Calculations on MoNbSi2 [Imm2, #44] with PET-OMat-S (machine-learned potential) yield a Hill shear modulus of 65.95 GPa, a Young's modulus (Voigt–Reuss–Hill average) of 175.8 GPa, a Voigt-Reuss-Hill Poisson ratio ν_VRH of 0.333, a longitudinal wave velocity of the polycrystalline aggregate of 6.447 km/s, a polycrystalline shear wave velocity of 3.229 km/s and a θD from elastic constants of 427.2 K.